Simulation summary

crystal  functional  triplet above the ground state [eV]
strained hexagonal BN (ε = (+1, +1)%) with C impurities at (0,-1), (0,0) and (2,1) on the boron sublattice and at (0,-1), (0,1) and (1,0) on the nitrogen sublattice  ΔSCF with r2SCAN  1.16